Computed values

At the LDA level, the (112̄0) face of BiCsSTe in R3m (6.5 Å slab) shows an electron affinity of 3.47 eV.